DFT results

## rhodium thermal ALD on the Rh(211) surface by alternating Rh(acac)(CO)2 and H2O pulses, doses: 10 Pa for 2 s then 100 Pa for 10 s, with 5 s purges, acac: acetylacetonate
a mean-field microkinetic model on optB88-vdW//rev-vdW-DF2 (worse than guessing on published processes) results
remark: this model missed its lab check; every site acts as a step edge in the model; the precursor already loosens a ligand as it lands; the model has no sink for the precursor's carbon, so any that stays limits growth; saturation is unsure, as dense layers rebuild the surface
lower limit of the ALD temperature window (scanned from 50 to 400 °C): 125 °C

## thermal ALD of Ru on Ru(0001) from Ru(acac)2(CO)2, then O2, then CH3OH, doses: 10 Pa for 2 s then 100 Pa for 10 s then 100 Pa for 10 s, with 5 s purges, acac: acetylacetonate
a mean-field microkinetic model on rev-vdW-DF2 (worse than guessing on published processes) results
remark: this model missed its lab check; the model has no sink for the precursor's carbon, so any that stays limits growth; the precursor may go on decomposing, so the real window may end far lower; the film may be impure; the window has gaps
lower limit of the ALD temperature window (scanned from 50 to 400 °C): 75 °C

## thermal ALD of TiSi2 on Si-terminated C49-TiSi2(021) (axes a < c < b) from TiCl4, then Si2H6, doses: 10 Pa for 2 s then 100 Pa for 10 s, with 5 s purges
a mean-field microkinetic model on optB88-vdW//rev-vdW-DF2 (worse than guessing on published processes) results
remark: this model missed its lab check; some by-products' volatility is assumed
lower limit of the ALD temperature window (scanned from 50 to 400 °C): 250 °C
T_max of the ALD window (temperature scan from 50 to 400 °C): 400 °C

## thermal ALD of Ir on Ir(111) from Ir(EtCp)(chd), then O2, then CH3OH, doses: 10 Pa for 2 s then 100 Pa for 10 s then 100 Pa for 10 s, with 5 s purges, chd: 1,3-cyclohexadiene
a mean-field microkinetic model on r2SCAN+rVV10//rev-vdW-DF2 (worse than guessing on published processes) results
remark: this model missed its lab check; the model has no sink for the precursor's carbon, so any that stays limits growth
lower limit of the ALD temperature window (scanned from 50 to 400 °C): 300 °C

## thermal ALD of molybdenum on Mo(110) with Mo(CH2CHCHCH2)3 as the precursor, followed by O2 and then H2, doses: 10 Pa for 2 s then 100 Pa for 10 s then 100 Pa for 10 s, with 5 s purges
a mean-field microkinetic model on rev-vdW-DF2 (worse than guessing on published processes) results
remark: this model missed its lab check; depends on steps whose barriers are unknown; the precursor already loosens a ligand as it lands; the model has no sink for the precursor's carbon, so any that stays limits growth; saturation is unsure, as dense layers rebuild the surface; rests on which adsorbates are assumed to crowd each other; the precursor may go on decomposing, so the real window may end far lower; the film may be impure
lower limit of the ALD temperature window (scanned from 50 to 400 °C): 350 °C

## Rh(CH2CHCH2)3/AlI3/H2 thermal ALD of RhAl (dosed in that order) on Al/Rh-terminated RhAl(110), doses: 10 Pa for 2 s then 100 Pa for 10 s then 100 Pa for 10 s, with 5 s purges
a mean-field microkinetic model on r2SCAN+rVV10//rev-vdW-DF2 (worse than guessing on published processes) results
remark: this model missed its lab check; the model has no sink for the precursor's carbon, so any that stays limits growth
lower limit of the ALD temperature window (scanned from 50 to 400 °C): 200 °C